DFT results

AcPtAl [#198], compare: elements by RPBE -> RPBE equilibrium volume 26.50 A^3/atom, energy of formation E_f at the RPBE level -1.010 eV per atom